Computed values

According to DFT-PBEsol, BaPb2As2O8 [P1] (+2% biaxial strain in the (010) plane) has a maximum first-shell bond length around lead of 3.016 Å and a lattice strain perpendicular to the (010) planes of -2.213 %.
According to PBE+D3(BJ), trigonal Al<sub>2</sub>SSe [P3m1, No. 156] (biaxial ε<sub>∥</sub> = +0.8%, (0001) plane) has a theoretical electronic band gap of 1.26 eV.
At the DFT (LDA) level, orthorhombic IrO<sub>8</sub>Ru<sub>2</sub>Ta [Imm2, No. 44] (at 10 GPa) shows an electronic density of states near the Fermi level (within about 0.4 eV) of 0.472 states/eV per atom.
At the DFT-PBEsol level, orthorhombic Nb<sub>2</sub>Pd<sub>3</sub>Se<sub>8</sub> [Pbam, No. 55] (biaxial ε<sub>∥</sub> = +2%, (001) plane) shows a theoretical smallest direct gap of 0.495 eV.